Crystal; System; Method; Remark; ⁷¹Ga C_Q [MHz]
amorphous InGaZnO4 of low density (4.75 g/cm³); "Ga atom (bonded to 4 O; 3.81 Å from the defect) at interstitial H (charge -1; as a hydroxyl; nearest metals Zn at 2.5 Å, In at 2.9 Å, Ga at 3.3 Å, Ga at 3.4 Å and Zn at 3.6 Å)"; LAK on r2SCAN geometries; "such values missed their lab check; a learned potential made the glass; it may ionize in a larger cell; metals trap two of the electrons, and in HSE06 such forms are almost never as stable as charge +1"; -5.2